Calculated properties

According to HSEsol, tetragonal FeSi2 (-1% uniaxial deformation along [001]) has a density of states within about 0.2 eV of the Fermi level of 0.312 states/eV per atom, a mean Fermi velocity of 3.196 10⁵ m/s, an energy relative to the unstrained cell of 1.819 meV/atom and a uniaxial stress, positive in tension of -4.998 GPa.
According to hybrid DFT (HSE06), tetragonal MgZnO2 (space group P-4m2) (under 4.5 GPa pressure) has a calculated band gap of 3.67 eV. Measurements on Mg0.5Zn0.5O (alloy) find a band gap of 4.5 eV (film).